First-principles data

Within r2SCAN, the (10$\bar{1}$0) face of Mg$_2$CdO$_3$ (P$\bar{3}$m1, No. 164) (5.4 Å slab) is found to have an electron affinity (EA) of 2.4 eV.
A free-standing 2D crystal of CrSiTe$_3$ (R$\bar{3}$, No. 148) (2L) was studied in LDA, where its electron affinity (EA) equals 4.8 eV.
The (11-20) surface of KSn2AsBr2 (P-6m2) (8.3 Å film) was studied in BLYP, where its electron affinity (EA) equals 3.2 eV.
The (010) surface of AgInS2 (Pna21) (16.3 Å film) was studied in HSE06@PBE, where its electron affinity (EA) equals 4.6 eV.
The (010) face of Ga$_3$P$_2$As (Imm2, No. 44) (11.8 Å slab) was studied in PBE, where its electron affinity (EA) equals 4.1 eV.
Within PBEsol, the (0001) surface of corundum-type In2O3 (R-3c) (9.8 Å film) is found to have an electron affinity (EA) of 5.2 eV. Experimentally, In2O3 (Ia-3) has an electron affinity of 4.45 eV.
Within PBE, the (100) face of TaPtSi$_2$ (Pmn2$_1$, No. 31) (7.0 Å slab) is found to have an electron affinity (EA) of 4.5 eV.
Within PBEsol, the (001) face of BaTeO$_3$ (P2$_1$/m, No. 11) (6.8 Å slab) is found to have an electron affinity (EA) of 1.5 eV.
A sheet of Sn2SSe (Pmc21) (1 layer) was studied in LDA, where its electron affinity (EA) equals 3.6 eV.
A free-standing 2D crystal of HfSnS$_3$Se (Cm, No. 8) (2L) was studied in vdW-DF-cx (remark: doubtful), where its electron affinity (EA) equals 6.2 eV.
A free-standing 2D crystal of GeSb$_2$S$_2$Te$_2$ (R3m, No. 160) (2L) was studied in LDA (remark: doubtful), where its electron affinity (EA) equals 6.1 eV.
The (11$\bar{2}$0) face of InBP$_2$ (R3m, No. 160) (5.4 Å slab) was studied in LDA, where its electron affinity (EA) equals 4.3 eV.
Within PBE, the (010) face of GaAl$_2$P$_2$As (Imm2, No. 44) (11.8 Å slab) is found to have an electron affinity (EA) of 4.2 eV.
Within r2SCAN, the (100) face of ZrSiSe (P4/nmm, No. 129) (7.2 Å slab) is found to have an electron affinity (EA) of 4.6 eV.
The (010) face of monoclinic NaOH (5.1 Å slab) was studied in LDA, where its electron affinity (EA) equals 2.0 eV.
The (100) face of Pb$_5$Se$_3$Te$_2$ (C2/m, No. 12) (12.7 Å slab) was studied in PBEsol, where its electron affinity (EA) equals 3.9 eV.
Within PBEsol0, a free-standing 2D crystal of GeSSe (P3m1, No. 156) (2L) (remark: doubtful: the step to a band edge, which was taken from another method's bands, may not hold here) is found to have an electron affinity (EA) of 5.7 eV.
The (010) surface of Li4AlTaO6 (Amm2) (15.5 Å film) was studied in PBE0@PBE, where its electron affinity (EA) equals 0.9 eV.
Within PBEsol, the (11$\bar{2}$0) face of GeSiCSn (R3m, No. 160) (3.8 Å slab) is found to have an electron affinity (EA) of 4.1 eV.
Within PBE, the (010) face of RbO (Immm, No. 71) (11.9 Å slab) is found to have an electron affinity (EA) of 1.5 eV.
The (110) face of ZnTe (F$\bar{4}$3m, No. 216) (6.4 Å slab) was studied in PW91, where its electron affinity (EA) equals 3.7 eV. In experiments on ZnTe (F-43m), the electron affinity is 3.5 eV (approximate value).
Within WC, a sheet of 1T-HfSe2 (P-3m1) (3 layers) is found to have an electron affinity (EA) of 5.1 eV.
Within HSE06@PBE, the (11-20) surface of GaAlN2 (R-3m) (8.8 Å film) is found to have an electron affinity (EA) of 4.0 eV.
A free-standing 2D crystal of ordered InTe0.25Se0.25S0.5 (Cm) (1-layer slab) was studied in r²SCAN+D3(BJ) (remark: doubtful), where its electron affinity (EA) equals 4.0 eV.